Calculated properties

Q: What does r²SCAN with semicore states give for a Ga atom (bonded to 4 O at 1.85 to 1.93 Å) in amorphous Ga2O3 (defect-free, quenched sample 3) (remark: such values missed their lab check; a learned potential made the glass)?
A: The gallium-71 quadrupolar coupling C_Q is 27.4 MHz.

Q: What does LAK on r²SCAN geometries give for a Ga atom (bonded to 5 O; 3.88 Å from the defect) at an O vacancy holding one H (charge -1; as H on metal; the missing O was bonded to 1 In, 1 Ga and 2 Zn; nearest metals In at 1.8 Å, Zn at 2.0 Å, Zn at 2.3 Å, Ga at 2.7 Å and Ga at 3.5 Å) in amorphous In-Ga-Zn oxide (In:Ga:Zn = 2:1:1) (remark: such values missed their lab check; a learned potential made the glass; it may ionize in a larger cell; metals trap two of the electrons, and in HSE06 such forms are almost never as stable as charge +1)?
A: The gallium-71 quadrupolar coupling C_Q is -13.6 MHz.

Task: estimate the HSE06 on r²SCAN geometries result for a Ga atom (bonded to 4 O; 3.96 Å from the defect) at an O vacancy holding two H (charge 0; as two H on metals; the missing O was bonded to 2 Ga and 1 Zn; nearest metals Ga at 1.9 Å, Zn at 2.1 Å, Ga at 2.5 Å, Ga at 3.1 Å and Zn at 3.4 Å) in amorphous InGaZnO$_{4}$ (remark: such values missed their lab check; a learned potential made the glass).
Answer: gallium-71 quadrupolar coupling C_Q 16.6 MHz

Q: What does HSE06 on r²SCAN geometries give for a Ga atom (bonded to 4 O; to 5 O without the defect; 2.35 Å from the defect) at an O vacancy (charge 0; the missing O was bonded to 4 Ga; nearest metals Ga at 1.3 Å, Ga at 1.6 Å, Ga at 2.3 Å, Ga at 2.3 Å and Ga at 3.4 Å) in a-InGaO (In:Ga = 1:5) (remark: such values missed their lab check; a learned potential made the glass; the sign means little, as η is near 1)?
A: The gallium-71 quadrupolar coupling C_Q is -14.0 MHz.

Q: What does r²SCAN give for a Ga atom (bonded to 6 O; to 5 O without the defect; 2.63 Å from the defect) at interstitial H (charge -1; as a hydroxyl; nearest metals In at 2.6 Å, Ga at 2.6 Å, In at 2.8 Å, In at 2.8 Å and In at 3.1 Å) in a-InGaO (In:Ga = 3:1) (remark: such values missed their lab check; a learned potential made the glass; it may ionize in a larger cell; metals trap two of the electrons, and in HSE06 such forms are almost never as stable as charge +1; includes a lasting rearrangement of the glass)?
A: The gallium-71 quadrupolar coupling C_Q is 12.7 MHz and the EFG asymmetry parameter η is 0.19.

Q: What does LAK on r²SCAN geometries give for a Ga atom (bonded to 4 O; 3.26 Å from the defect) at interstitial H (charge -1; as a hydroxyl; nearest metals Zn at 2.4 Å, Ga at 2.5 Å, Zn at 3.0 Å, In at 3.2 Å and Ga at 3.3 Å) in a-InGaZnO (In:Ga:Zn = 4:2:3) (remark: such values missed their lab check; a learned potential made the glass; it may ionize in a larger cell; metals trap two of the electrons, and in HSE06 such forms are almost never as stable as charge +1; includes a lasting rearrangement of the glass)?
A: The gallium-71 quadrupolar coupling C_Q is 17.6 MHz.

Q: What does HSE06 on r²SCAN geometries give for a Ga atom (neighbours O at 1.83, 1.83, 1.99 and 2.21 Å; H at 1.60 Å; nearest metal Zn at 2.91 Å; 1.6 Å from the defect) at an O vacancy holding one H (charge -1; as H on metal; the missing O was bonded to 2 Ga and 1 Zn; nearest metals Ga at 1.7 Å, Zn at 1.8 Å, Ga at 2.5 Å, Zn at 3.1 Å and Zn at 3.3 Å) in a-GaZnO (Ga:Zn = 1:5) (remark: such values missed their lab check; a learned potential made the glass; metals trap two of the electrons, and in HSE06 such forms are almost never as stable as charge +1)?
A: The gallium-71 quadrupolar coupling C_Q is 22.8 MHz and the EFG asymmetry parameter η is 0.24.

Task: estimate the HSE06 on r²SCAN geometries result for a Ga atom (bonded to 4 O; to 5 O without the defect; 2.37 Å from the defect) at an O vacancy holding one H (charge -1; as H on metal; the missing O was bonded to 1 In, 2 Ga and 1 Zn; nearest metals Zn at 1.8 Å, In at 2.2 Å, Ga at 2.4 Å, Ga at 3.1 Å and Zn at 3.4 Å) in a-InGaZnO (In:Ga:Zn = 1:2:1) (remark: such values missed their lab check; a learned potential made the glass; it may ionize in a larger cell; metals trap two of the electrons, and in HSE06 such forms are almost never as stable as charge +1).
Answer: gallium-71 quadrupolar coupling C_Q 23.3 MHz

Task: estimate the HSE06 on r²SCAN geometries result for a Ga atom (bonded to 4 O; 3.79 Å from the defect) at an O vacancy (charge +2; the missing O was bonded to 1 In, 1 Ga and 2 Zn; nearest metals Ga at 2.0 Å, Zn at 2.1 Å, Zn at 2.6 Å, In at 2.7 Å and Zn at 3.2 Å) in amorphous In-Ga-Zn oxide (In:Ga:Zn = 1:1:4) (remark: such values missed their lab check; a learned potential made the glass; includes a lasting rearrangement of the glass).
Answer: gallium-71 quadrupolar coupling C_Q 22.0 MHz

Task: estimate the r²SCAN result for a Ga atom (bonded to 4 O; 3.15 Å from the defect) at an O vacancy (charge +2; the missing O was bonded to 1 Ga and 3 Zn; nearest metals Zn at 2.0 Å, Zn at 2.3 Å, Zn at 2.5 Å, Ga at 3.2 Å and Ga at 3.2 Å) in a-GaZnO (Ga:Zn = 1:1) (remark: such values missed their lab check; a learned potential made the glass; includes a lasting rearrangement of the glass; the sign means little, as η is near 1).
Answer: gallium-71 quadrupolar coupling C_Q 17.5 MHz and EFG asymmetry parameter η 0.93

Task: estimate the r²SCAN result for a Ga atom (bonded to 4 O at 1.83 to 1.85 Å) in amorphous Ga-Zn oxide (Ga:Zn = 2:1) (defect-free, quenched sample 2) (remark: such values missed their lab check; a learned potential made the glass).
Answer: gallium-71 quadrupolar coupling C_Q 9.4 MHz and EFG asymmetry parameter η 0.80

Q: What does LAK on r²SCAN geometries give for a Ga atom (bonded to 5 O at 1.83 to 2.00 Å) in a-InGaO (In:Ga = 1:2) (pristine structure from quench run 1) (remark: such values missed their lab check; a learned potential made the glass)?
A: The gallium-71 quadrupolar coupling C_Q is -17.8 MHz.